{"formula": "Fe10OF19", "sg": "Amm2", "xc": "r2SCAN+U+rVV10", "G-modulus [GPa]": 33, "Young modulus [GPa]": 91}
{"formula": "Ga3IrMg2", "sg": "P63/mmc", "xc": "DFT-r2SCAN", "magnetic moment [Bohr magnetons per atom]": 0.00}